Calculated properties

G0W0@ωB97X-D3(BJ)//ωB97X-D3(BJ) run on gaseous SbCl2(NHMe), name: dichloro(methylamido)antimony (remark: not checked against measurements) finished: EB of occupied level 8 (numbered from the HOMO, degenerate levels grouped) = 14.8 eV, EB of occupied level 9 (numbered from the HOMO, degenerate levels grouped) = 15.2 eV, EB of occupied level 10 (numbered from the HOMO, degenerate levels grouped) = 16.3 eV, EB of occupied level 11 (numbered from the HOMO, degenerate levels grouped) = 18.3 eV, EB of occupied level 12 (numbered from the HOMO, degenerate levels grouped) = 22.1 eV, EB of occupied level 13 (numbered from the HOMO, degenerate levels grouped) = 24.5 eV
G0W0@ωB97X-D3(BJ)//ωB97X-D3(BJ) run on gaseous SiF(NH2), name: amidofluorosilicon (remark: not checked against measurements) finished: EB of occupied level 8 (numbered from the HOMO, degenerate levels grouped) = 27.5 eV, EB of occupied level 9 (numbered from the HOMO, degenerate levels grouped) = 36.5 eV
G0W0@ωB97X-D3(BJ)//ωB97X-D3(BJ) run on gaseous Al(NEtMe)3, name: tris(ethylmethylamido)aluminium (remark: not checked against measurements) finished: EB of occupied level 8 (numbered from the HOMO, degenerate levels grouped) = 13.7 eV, EB of occupied level 9 (numbered from the HOMO, degenerate levels grouped) = 13.9 eV, EB of occupied level 10 (numbered from the HOMO, degenerate levels grouped) = 14.3 eV, EB of occupied level 11 (numbered from the HOMO, degenerate levels grouped) = 14.6 eV, EB of occupied level 12 (numbered from the HOMO, degenerate levels grouped) = 15.4 eV, EB of occupied level 13 (numbered from the HOMO, degenerate levels grouped) = 16.0 eV
G0W0@ωB97X-D3(BJ)//ωB97X-D3(BJ) run on gaseous In(OEt), name: ethoxoindium (remark: not checked against measurements) finished: EB of occupied level 8 (numbered from the HOMO, degenerate levels grouped) = 19.7 eV, EB of occupied level 9 (numbered from the HOMO, degenerate levels grouped) = 23.4 eV, EB of occupied level 10 (numbered from the HOMO, degenerate levels grouped) = 24.2 eV, EB of occupied level 11 (numbered from the HOMO, degenerate levels grouped) = 24.3 eV, EB of occupied level 12 (numbered from the HOMO, degenerate levels grouped) = 29.2 eV
G0W0@ωB97X-D3(BJ)//ωB97X-D3(BJ) run on gaseous P(vinyl), name: vinylphosphorus (remark: not checked against measurements) finished: EB of occupied level 8 (numbered from the HOMO, degenerate levels grouped) = 25.6 eV
G0W0@ωB97X-D3(BJ)//ωB97X-D3(BJ) run on gaseous AlCl3(C2H4), name: trichloro(ethylene)aluminium (remark: not checked against measurements) finished: EB of occupied level 8 (numbered from the HOMO, degenerate levels grouped) = 16.5 eV, EB of occupied level 9 (numbered from the HOMO, degenerate levels grouped) = 18.0 eV, EB of occupied level 10 (numbered from the HOMO, degenerate levels grouped) = 21.2 eV, EB of occupied level 11 (numbered from the HOMO, degenerate levels grouped) = 24.7 eV, EB of occupied level 12 (numbered from the HOMO, degenerate levels grouped) = 25.2 eV, EB of occupied level 13 (numbered from the HOMO, degenerate levels grouped) = 26.4 eV
G0W0@ωB97X-D3(BJ)//ωB97X-D3(BJ) run on gaseous Sn(allyl)2, name: bis(allyl)tin (remark: not checked against measurements) finished: EB of occupied level 8 (numbered from the HOMO, degenerate levels grouped) = 14.4 eV, EB of occupied level 9 (numbered from the HOMO, degenerate levels grouped) = 14.8 eV, EB of occupied level 10 (numbered from the HOMO, degenerate levels grouped) = 14.9 eV, EB of occupied level 11 (numbered from the HOMO, degenerate levels grouped) = 15.5 eV, EB of occupied level 12 (numbered from the HOMO, degenerate levels grouped) = 16.4 eV, EB of occupied level 13 (numbered from the HOMO, degenerate levels grouped) = 18.2 eV
G0W0@ωB97X-D3(BJ)//ωB97X-D3(BJ) run on gaseous GaCl2(OSiH3), name: dichloro(siloxo)gallium (remark: not checked against measurements) finished: EB of occupied level 8 (numbered from the HOMO, degenerate levels grouped) = 14.6 eV, EB of occupied level 9 (numbered from the HOMO, degenerate levels grouped) = 16.3 eV, EB of occupied level 10 (numbered from the HOMO, degenerate levels grouped) = 18.6 eV, EB of occupied level 11 (numbered from the HOMO, degenerate levels grouped) = 25.1 eV, EB of occupied level 12 (numbered from the HOMO, degenerate levels grouped) = 25.6 eV, EB of occupied level 13 (numbered from the HOMO, degenerate levels grouped) = 27.7 eV
G0W0@ωB97X-D3(BJ)//ωB97X-D3(BJ) run on gaseous Al(SiCl3)Cl2, name: dichloro(trichlorosilyl)aluminium (remark: not checked against measurements) finished: EB of occupied level 8 (numbered from the HOMO, degenerate levels grouped) = 15.7 eV, EB of occupied level 9 (numbered from the HOMO, degenerate levels grouped) = 18.0 eV, EB of occupied level 10 (numbered from the HOMO, degenerate levels grouped) = 25.5 eV, EB of occupied level 11 (numbered from the HOMO, degenerate levels grouped) = 26.6 eV
G0W0@ωB97X-D3(BJ)//ωB97X-D3(BJ) run on gaseous InPhCl2, name: dichloro(phenyl)indium (remark: not checked against measurements) finished: EB of occupied level 8 (numbered from the HOMO, degenerate levels grouped) = 13.1 eV, EB of occupied level 9 (numbered from the HOMO, degenerate levels grouped) = 13.7 eV, EB of occupied level 10 (numbered from the HOMO, degenerate levels grouped) = 14.8 eV, EB of occupied level 11 (numbered from the HOMO, degenerate levels grouped) = 15.0 eV, EB of occupied level 12 (numbered from the HOMO, degenerate levels grouped) = 15.4 eV, EB of occupied level 13 (numbered from the HOMO, degenerate levels grouped) = 15.9 eV
G0W0@ωB97X-D3(BJ)//ωB97X-D3(BJ) run on gaseous TeH(OtBu), name: (tert-butoxo)hydridotellurium (remark: not checked against measurements) finished: EB of occupied level 8 (numbered from the HOMO, degenerate levels grouped) = 14.2 eV, EB of occupied level 9 (numbered from the HOMO, degenerate levels grouped) = 15.5 eV, EB of occupied level 10 (numbered from the HOMO, degenerate levels grouped) = 16.0 eV, EB of occupied level 11 (numbered from the HOMO, degenerate levels grouped) = 17.9 eV, EB of occupied level 12 (numbered from the HOMO, degenerate levels grouped) = 20.2 eV, EB of occupied level 13 (numbered from the HOMO, degenerate levels grouped) = 22.5 eV
G0W0@ωB97X-D3(BJ)//ωB97X-D3(BJ) run on gaseous AlMe2(NH2), name: amidodimethylaluminium (remark: not checked against measurements) finished: EB of occupied level 8 (numbered from the HOMO, degenerate levels grouped) = 21.9 eV, EB of occupied level 9 (numbered from the HOMO, degenerate levels grouped) = 26.0 eV
G0W0@ωB97X-D3(BJ)//ωB97X-D3(BJ) run on gaseous InMe3(NCMe), name: (acetonitrile)trimethylindium (remark: not checked against measurements) finished: EB of occupied level 8 (numbered from the HOMO, degenerate levels grouped) = 20.5 eV, EB of occupied level 9 (numbered from the HOMO, degenerate levels grouped) = 20.9 eV, EB of occupied level 10 (numbered from the HOMO, degenerate levels grouped) = 22.6 eV, EB of occupied level 11 (numbered from the HOMO, degenerate levels grouped) = 22.8 eV, EB of occupied level 12 (numbered from the HOMO, degenerate levels grouped) = 25.9 eV, EB of occupied level 13 (numbered from the HOMO, degenerate levels grouped) = 29.7 eV
G0W0@ωB97X-D3(BJ)//ωB97X-D3(BJ) run on gaseous GeO(OH)2, name: dihydroxooxogermanium (remark: not checked against measurements) finished: EB of occupied level 8 (numbered from the HOMO, degenerate levels grouped) = 20.1 eV, EB of occupied level 9 (numbered from the HOMO, degenerate levels grouped) = 28.2 eV, EB of occupied level 10 (numbered from the HOMO, degenerate levels grouped) = 32.3 eV
G0W0@ωB97X-D3(BJ)//ωB97X-D3(BJ) run on gaseous ZnMe(OAc), name: (acetato)(methyl)zinc (remark: not checked against measurements) finished: EB of occupied level 8 (numbered from the HOMO, degenerate levels grouped) = 14.5 eV, EB of occupied level 9 (numbered from the HOMO, degenerate levels grouped) = 15.8 eV, EB of occupied level 10 (numbered from the HOMO, degenerate levels grouped) = 15.9 eV, EB of occupied level 11 (numbered from the HOMO, degenerate levels grouped) = 16.0 eV, EB of occupied level 12 (numbered from the HOMO, degenerate levels grouped) = 17.1 eV, EB of occupied level 13 (numbered from the HOMO, degenerate levels grouped) = 17.2 eV
G0W0@ωB97X-D3(BJ)//ωB97X-D3(BJ) run on gaseous GaEt, name: ethylgallium (remark: not checked against measurements) finished: EB of occupied level 8 (numbered from the HOMO, degenerate levels grouped) = 23.8 eV, EB of occupied level 9 (numbered from the HOMO, degenerate levels grouped) = 25.6 eV, EB of occupied level 10 (numbered from the HOMO, degenerate levels grouped) = 25.9 eV
G0W0@ωB97X-D3(BJ)//ωB97X-D3(BJ) run on gaseous GaCpMe2, name: (cyclopentadienyl)dimethylgallium (remark: not checked against measurements) finished: EB of occupied level 8 (numbered from the HOMO, degenerate levels grouped) = 14.5 eV, EB of occupied level 9 (numbered from the HOMO, degenerate levels grouped) = 17.2 eV, EB of occupied level 10 (numbered from the HOMO, degenerate levels grouped) = 17.8 eV, EB of occupied level 11 (numbered from the HOMO, degenerate levels grouped) = 21.7 eV, EB of occupied level 12 (numbered from the HOMO, degenerate levels grouped) = 22.2 eV, EB of occupied level 13 (numbered from the HOMO, degenerate levels grouped) = 25.4 eV
G0W0@ωB97X-D3(BJ)//ωB97X-D3(BJ) run on gaseous Si(SiH3)Cl, name: chloro(silyl)silicon (remark: not checked against measurements) finished: EB of occupied level 8 (numbered from the HOMO, degenerate levels grouped) = 25.4 eV